DFT results

formula & system & method & remark & result \\
\hline
Si(nPr)Cl3 adsorbed on amorphous Al2O3 with 7.2 OH per nm² & intact molecule, surface coverage 0.90 nm^-2 & r2SCAN+rVV10 & not checked against measurements; one small patch, and a learned potential made the glass; the surface is metastable, as it has a lower form; at best metastable, as a reacted form is lower in r2SCAN+rVV10; a bond of the surface opens & adsorption energy (negative if bound) -0.96 eV \\
SiCl4 adsorbed on bare rutile TiO2(110) & coverage 0.87 per nm², intact & RPA+rSE@PBEsol//r2SCAN+rVV10 & not checked against measurements; depends on the slab's thickness; at best metastable, as a reacted form is lower in r2SCAN+rVV10 & adsorption energy (negative if bound) -0.79 eV \\
HCl adsorbed on fluorinated monoclinic HfO2(-111), with 18.3 F per nm² & coverage 0.76 per nm², intact & RPBE-D3//r2SCAN+rVV10 & not checked against measurements; the surface is metastable, as it has a lower form; a bond of the surface opens & adsorption energy (negative if bound) -0.14 eV \\
AlMe2(OiPr) adsorbed on a free monolayer of MoS2, with one top S in 16 missing & intact molecule, surface coverage 0.72 nm^-2 & rev-vdW-DF2//r2SCAN+rVV10 & not checked against measurements; counts from the monomer, though the vapour can be largely dimers & adsorption energy (negative if bound) -0.70 eV \\
Ir(211) with adsorbed CH$_2$CO & - & r2SCAN+rVV10//rev-vdW-DF2 & the same calculation in rev-vdW-DF2 missed its lab check & adsorption energy (negative if bound) -2.44 eV; formation energy (against CH4(g), H2O(g) and H2(g)) 1.85 eV \\
HNEt2 adsorbed on Si0.5Ge0.5(100)-(2×1), with one H on each dimer atom & intact molecule, surface coverage 0.82 nm^-2 & ωB97M-V//r2SCAN+rVV10 & not checked against measurements; one random arrangement of the alloy & adsorption energy (negative if bound) -0.46 eV \\
Mo(321) with adsorbed NH$_3$ & - & optB88-vdW//rev-vdW-DF2 & the same calculation in rev-vdW-DF2 missed its lab check & adsorption energy (negative if bound) -1.19 eV \\
SiCl4 adsorbed on hydroxylated hexagonal La2O3(0001), with 10.0 OH per nm² & coverage 0.83 per nm², intact & rev-vdW-DF2//r2SCAN+rVV10 & not checked against measurements; one of several forms of this termination; the surface is metastable, as it has a lower form; at best metastable, as a reacted form is lower in r2SCAN+rVV10; a bond of the surface opens & adsorption energy (negative if bound) -2.28 eV \\
RhF$_4$ adsorbate on the Al/Rh-terminated RhAl(110) facet & - & r2SCAN+rVV10//rev-vdW-DF2 & the same calculation in rev-vdW-DF2 missed its lab check & adsorption energy (negative if bound) -6.84 eV; formation energy (against Rh(s), HF(g) and H2(g)) -1.97 eV \\
Zr(NEtMe)4 adsorbed on β-Si3N4(0001) with 6.0 NH2 and 6.0 NH per nm² & intact molecule, surface coverage 0.67 nm^-2 & RPBE-D3//r2SCAN+rVV10 & not checked against measurements & adsorption energy (negative if bound) -1.00 eV \\
MoF$_6$ on clean Ru(0001) & intact molecule, surface coverage 0.99 nm^-2 & r2SCAN+rVV10 & this method missed its lab check; at best metastable, as a reacted form is lower in r2SCAN+rVV10 & adsorption energy (negative if bound) -2.33 eV \\
SiMe3(NMe2) adsorbed on Ge(100)-(2×1), with one H on each dimer atom & intact molecule, surface coverage 0.78 nm^-2 & HSE06-D3//r2SCAN+rVV10 & not checked against measurements & adsorption energy (negative if bound) -0.59 eV \\
trisilylamine adsorbed on bare MgO(100) & intact molecule, surface coverage 0.71 nm^-2 & HSE06-D3//r2SCAN+rVV10 & not checked against measurements; at best metastable, as a reacted form is lower in r2SCAN+rVV10 & adsorption energy (negative if bound) -1.79 eV \\
CH$_3$CHO adsorbed on the Si-terminated CoSi$_2$(111) surface & - & rev-vdW-DF2 & this method missed its lab check & adsorption energy (negative if bound) -1.06 eV; formation energy (against CH4(g), H2O(g) and H2(g)) 1.49 eV \\
NF$_3$ on H-terminated Si(111), all top-layer Si dangling bonds capped by H & intact molecule, surface coverage 0.87 nm^-2 & ωB97M-V//r2SCAN+rVV10 & not checked against measurements; at best metastable, as a reacted form is lower in r2SCAN+rVV10 & adsorption energy (negative if bound) -0.15 eV \\
CHF$_3$ on fluorinated monoclinic ZrO$_2$(-111) with 18.0 F/nm² & intact molecule, surface coverage 0.75 nm^-2 & r2SCAN+rVV10 & not checked against measurements; the surface is metastable, as it has a lower form & adsorption energy (negative if bound) -0.44 eV \\
CF3COOH adsorbed on bare monoclinic WO3(001) & coverage 0.92 per nm², intact & r2SCAN+rVV10 & not checked against measurements & adsorption energy (negative if bound) -1.30 eV \\
MoF$_5$(ads) on β-Mo$_2$N(001) (Mo/N-term.) & - & optB88-vdW//rev-vdW-DF2 & the same calculation in rev-vdW-DF2 missed its lab check & adsorption energy (negative if bound) -5.56 eV; formation energy (against Mo(s), HF(g) and H2(g)) -6.59 eV \\
MoF$_6$(ads) on TiN(111) with oxygen termination (1 ML, next nitrogen sites) and an H:O ratio of 1:3 in the terminating layer, H being bound to O & intact molecule, surface coverage 1.08 nm^-2 & vdW-DF2 & not checked against measurements; an idealized termination; a bond of the surface opens & adsorption energy (negative if bound) -2.55 eV \\
GeH4 adsorbed on bare rutile SnO2(110) & coverage 0.78 per nm², intact & rev-vdW-DF2//r2SCAN+rVV10 & not checked against measurements; depends on the slab's thickness; at best metastable, as a reacted form is lower in r2SCAN+rVV10 & adsorption energy (negative if bound) -0.53 eV \\
atomic Cl adsorbed on amorphous SiO2 with 4.1 F per nm² & surface coverage 0.69 /nm² & HSE06-D3//r2SCAN+rVV10 & not checked against measurements; one small patch, and a learned potential made the glass; the surface is metastable, as it has a lower form & adsorption energy (negative if bound) -0.32 eV; adsorption energy (against half a free Cl2 molecule) 0.99 eV \\
Al(CH$_2$CHCH$_2$)(N(CH$_3$)$_2$)2 on the Al/Ir-terminated IrAl(110) surface & - & r2SCAN+rVV10//rev-vdW-DF2 & the same calculation in rev-vdW-DF2 missed its lab check & adsorption energy (negative if bound) -3.92 eV; formation energy (against Al(s), CH4(g), NH3(g) and H2(g)) 3.65 eV \\
HCl adsorbed on AlN(0001), with three F for every four top Al atoms & coverage 1.00 per nm², intact & rev-vdW-DF2//r2SCAN+rVV10 & not checked against measurements; the slab has an unscreened polarization field; at best metastable, as a reacted form is lower in r2SCAN+rVV10; a bond of the surface opens & adsorption energy (negative if bound) -0.98 eV \\
(CH3)2NH adsorbed on the clean Pt(111) surface & intact molecule, surface coverage 0.94 nm^-2 & r2SCAN+rVV10 & this method missed its lab check & adsorption energy (negative if bound) -1.70 eV \\
Al(N(CH$_3$)$_2$)I2(ads) on Al$_3$Sc(111) terminated by a mixed Al/Sc layer & - & optB88-vdW//rev-vdW-DF2 & the same calculation in rev-vdW-DF2 missed its lab check & adsorption energy (negative if bound) -2.44 eV; formation energy (against Al(s), CH4(g), NH3(g), HI(g) and H2(g)) -3.03 eV \\
SiCl$_4$ adsorbed at a hydroxylated wurtzite ZnO(0001) surface bearing 5.6 OH in bridging sites per nm² & intact molecule, surface coverage 0.92 nm^-2 & HSE06-D3//r2SCAN+rVV10 & not checked against measurements; the slab has an unscreened polarization field; at best metastable, as a reacted form is lower in r2SCAN+rVV10; a bond of the surface opens & adsorption energy (negative if bound) -2.04 eV \\
C$_2$H$_4$ adsorbed on a freestanding graphene sheet & intact molecule, surface coverage 0.77 nm^-2 & rev-vdW-DF2//r2SCAN+rVV10 & - & adsorption energy (negative if bound) -0.19 eV \\
F adatom on Rh(111) & - & RPBE//rev-vdW-DF2 & the same calculation in rev-vdW-DF2 missed its lab check & adsorption energy (negative if bound) -3.23 eV; formation energy (against HF(g) and H2(g)) 0.46 eV \\
H$_2$O on unpassivated NiO(100) & intact molecule, surface coverage 0.73 nm^-2 & RPBE-D3//r2SCAN+rVV10 & not checked against measurements; no Hubbard U & adsorption energy (negative if bound) -0.54 eV \\
Si$_2$H$_6$ on the Ru/Si-terminated CsCl-type RuSi(110) surface & - & r2SCAN+rVV10//rev-vdW-DF2 & the same calculation in rev-vdW-DF2 missed its lab check; an adsorbate has partly split & adsorption energy (negative if bound) -3.14 eV; formation energy (against SiH4(g) and H2(g)) -3.02 eV \\
MeSH adsorbed on Co(0001), with a full layer of H in fcc hollows & coverage 1.19 per nm², intact & rev-vdW-DF2 & not checked against measurements & adsorption energy (negative if bound) -0.29 eV \\
1,3-dimethylimidazol-2-ylidene adsorbed on bare θ-TaN(0001), ending in Ta & intact molecule, surface coverage 1.12 nm^-2 & vdW-DF2 & the same calculation in r2SCAN+rVV10 missed its lab check; the surface is metastable, as it has a lower form & adsorption energy (negative if bound) -3.08 eV \\